Simulation summary

TiTe$_2$ (space group P6$_3$mc, no. 186), S substitutional on Te (site 1 of 2), substituted fraction x = 1/16 | rev-vdW-DF2 (remark: doubtful: it includes the strain energy of another functional's geometry) | substitution energy -1.08 eV
MgY2Ag5 (space group I4/mmm), neutral Ag vacancy (next to 8 Ag, 4 Mg and 2 Y), 32-atom cell, from the pure elements | SevenNet-l3i5 (machine-learned potential) | defect formation enthalpy ΔH$_f$ 0.81 eV
TaNbMo$_2$ (space group P4/mmm, no. 123), (110) slab, 4.5 Å slab | HSEsol+SOC | computed band gap 0.00 eV
BaGeP$_2$ (space group I$\bar{4}$2d, no. 122), (110) slab, 5.1 Å slab | HSE06 hybrid DFT | electron affinity χ 2.68 eV